Simulation summary

Q: What does r²SCAN give for the potassium cadmium phosphide KCd$_{4}$P$_{3}$ [R-3m, No. 166]?
A: The electronic dielectric permittivity ε$_{el}$ (r2SCAN meta-GGA) is 10.55.